We ran DFT (r2SCAN) on the (010) surface of AgHgSI [P212121, orthorhombic] (3.8 Å thick film) and found that its calculated smallest direct gap is 2.366 eV.